| crystal | case | method | remark | smallest bonded N–Al distance [Å] | distance from N to its farthest bonded Al neighbor [Å] | N–Si bond length to the adsorbate [Å] |
|---|---|---|---|---|---|---|
| clean AlN(10-10) surface | surface N atom (bonded to 3 Al, and to Si of the adsorbate; 0.1 Å above the adsorbate-free surface's top heavy atom) beside reacted SiF4 (split into F3Si (on Al and N) and F (on Al)), coverage 1.08 × 10¹⁴ cm⁻² | r²SCAN+rVV10 | other products may be lower | 1.94 | 1.96 | 1.68 |